Computed values

r2SCAN0 gives trigonal Hg$_3$Mg$_2$S$_6$Zn [P3m1] a calculated minimum vertical band gap of 2.359 eV.
DFT-r2SCAN predicts that monoclinic As$_3$Ga$_5$NP [Cm] (under 6 GPa pressure) has a calculated minimum vertical band gap of 0.454 eV.